First-principles data

## Al2AsP in P-4m2, +3% uniaxial strain along [001], other dimensions held
GFN1-xTB (tight binding) results
energy relative to the unstrained cell: 5.713 meV/atom
uniaxial stress, positive in tension: 2.832 GPa

## RuRhAl2 in P4/mmm, +1% uniaxial strain along [110]
PW91 results
density of states within about 0.2 eV of the Fermi level: 0.441 states/eV per atom
mean Fermi velocity: 5.089 10⁵ m/s

## magnetite (Fe3O4) in Fd-3m, -0.8% biaxial strain in the (001) plane
DFT (PBE) results
calculated band gap: 0.00 eV

## NiAs-type CrTe, ferromagnetic (10-10) planes stacked antiferromagnetically
DFT-LDA results
remark: doubtful: it includes the strain energy of another functional's geometry
energy relative to the ferromagnetic start: 32.31 meV per Cr atom